1. Zn2Al2S2Se3 (P-3m1): DFT-LDA E_form -0.81 eV/atom
2. ordered InAl0.5Ga0.5Te3 (P1): r2SCAN meta-GGA (remark: without LO-TO splitting) highest Γ-point phonon frequency 330 cm-1
3. AlSnTe3 (P-31m): r2SCAN+rVV10 mean atomic volume 32.3 Å3/atom
4. HgZn2SeTe2 (Imm2), +1% uniaxial deformation along [010]: HSE06 hybrid DFT wavenumber of the lowest-lying optical phonon at the Brillouin zone centre (negative if imaginary) 30.95 cm-1